1. Cs5As3O10 (C2/c): DD-r²SCANH with spin-orbit coupling DD-r²SCANH direct–fundamental gap difference Eg,dir − Eg 0.00 eV